First-principles data

* Mn5Si3-type Zr5Si3 [P63/mcm], (10-10) surface: r2SCAN surface energy per unit area 2.16 J/m^2
* B33 ZrCu, (001)-oriented surface: r2SCAN surface energy per unit area 1.85 J/m^2
* BaIrZn<sub>2</sub> [Cmcm], (001)-oriented surface: r2SCAN surface energy per unit area 0.73 J/m^2
* Ni<sub>3</sub>Cu<sub>6</sub>Ag<sub>2</sub>Au<sub>2</sub>Al<sub>6</sub> [I4/mmm], (001)-oriented surface, nonmagnetic calculation: r2SCAN surface energy per unit area 0.93 J/m^2
* Sc5Pt2In4 [Pbam], (201) surface: r2SCAN surface energy per unit area 1.42 J/m^2
* Pt<sub>3</sub>AgSn<sub>6</sub> [P-3m1], (0001)-oriented surface: r2SCAN (remark: perhaps lowered by a distortion) surface energy per unit area 0.40 J/m^2
* Hf<sub>2</sub>BN [P6<sub>3</sub>/mmc], (10-15)-oriented surface: r2SCAN surface energy per unit area 2.29 J/m^2
* AcNbO<sub>4</sub> [P2<sub>1</sub>/c], (110)-oriented surface: r²SCAN+rVV10 surface energy per unit area 0.74 J/m^2